compound & symmetry & system & method & remark & result \\
\hline
Sn4GeSi3 & Pmm2 & -1.2% biaxial strain in the (010) plane & rSCAN & - & V/N 27.1 Å³/atom \\
Mn1 Te2 Zn1 & No. 8 & - & PBEsol & - & ΔH$_f$ -0.15 eV per atom \\
CaCl2-type CaBr2 & Pnnm & -1.2% biaxial strain in the (100) plane & PBEsol & - & harmonic mean of the directional hole effective masses 0.933 m0; strain-induced change in total energy 1.047 meV per atom; average in-plane stress (tensile positive) -0.396 GPa \\
ordered Hg$_{0.25}$Zn$_{0.75}$S & No. 6 & +3% biaxial strain in (010), no Poisson relaxation & r²SCAN & - & strain-induced change in total energy 18.96 meV per atom; average in-plane stress (tensile positive) 4.511 GPa \\
ordered Hf$_{0.5}$Zr$_{0.5}$O$_2$ & No. 14 & - & BLYP & - & ΔH$_f$ -3.67 eV per atom \\
Nb1 O4 Sb1 & No. 14 & - & TPSS & doubtful: it includes the strain energy of another functional's geometry & energy difference ΔE with respect to the Cmmm phase -164.0 meV per atom \\
Fe3 Ni1 Pt1 & No. 99 & - & PET-OMat-S (machine-learned potential) & - & K$_0$ 181 GPa \\
C5 V3 W2 & No. 119 & - & PET-MAD-S 1.6 (machine-learned potential) & - & second-order elastic constant C$_{44}$ 57.67 GPa; polycrystalline Poisson's ratio ν (Hill average) 0.384; longitudinal sound velocity v$_l$ (polycrystalline) 6.102 km s⁻¹; transverse wave speed c$_T$ in a polycrystalline solid 2.651 km s⁻¹; θ$_D$ from the mean sound velocity 389.3 K \\
Fe6 Mn1 Pd1 & No. 123 & - & PBEsol & - & net magnetization 2.13 Bohr magnetons per atom \\
ordered Ga$_4$Sn$_{0.5}$Ge$_{0.5}$O$_8$ & No. 2 & -3% (010) biaxial strain & PBEsol+D3 & - & electron effective mass 0.27 m0 \\
ordered PtGe$_{0.5}$Si$_{0.5}$ & No. 26 & - & MACE-MPA-0 (machine-learned potential) & - & V/N 16.0 Å³/atom \\
Hf1 S1 Se1 & No. 164 & -4.5% biaxial strain in (0001), no Poisson relaxation & PBE+D3(BJ) & - & ⟨d$_{NN}$⟩ 2.567 angstrom; shortest S–neighbor distance in the first coordination shell 2.510 angstrom; longest S–neighbour distance in the first coordination sphere 2.514 angstrom \\
C2 Si1 Zr1 & No. 156 & - & r²SCAN & - & K$_0$ 167 GPa \\
ordered AlIn$_{0.5}$Ga$_{0.5}$O$_3$ & No. 146 & - & rSCAN & - & electron effective mass 0.31 m0 \\
In2GaN2As & P3m1 & - & PBE+D3(BJ) & - & ΔH$_f$ 0.03 eV per atom \\
ordered Hf$_{0.25}$Ti$_{0.75}$Si & No. 6 & - & PBEsol & doubtful: it includes the strain energy of another functional's geometry & ΔH$_f$ -0.84 eV per atom \\